Simulation summary

* amorphous In-Ga oxide (In:Ga = 2:1), O atom (bonded to 3 In and 1 Ga; 3.25 Å from the defect) at an O vacancy (charge 0; the missing O was bonded to 2 In and 1 Ga; nearest metals Ga at 1.5 Å, In at 1.9 Å, In at 2.4 Å, In at 3.2 Å and Ga at 3.3 Å): LAK on r2SCAN geometries (remark: such values missed their lab check; a learned potential made the glass; the sign means little, as η is near 1) NQCC C_Q for ¹⁷O 2.70 MHz
* amorphous multicomponent oxide with In, Ga and Zn cations in a mole ratio of 3:2:1, O atom (bonded to 1 In and 2 Ga; 3.73 Å from the defect) at an O vacancy holding one H (charge -1; as H on metal; the missing O was bonded to 1 In, 1 Ga and 1 Zn; nearest metals In at 1.9 Å, Ga at 2.0 Å, Zn at 2.4 Å, In at 2.5 Å and Ga at 3.0 Å): r²SCAN (remark: such values missed their lab check; a learned potential made the glass; it may ionize in a larger cell; metals trap two of the electrons, and in HSE06 such forms are almost never as stable as charge +1; includes a lasting rearrangement of the glass) NQCC C_Q for ¹⁷O 5.18 MHz, EFG tensor asymmetry 0.18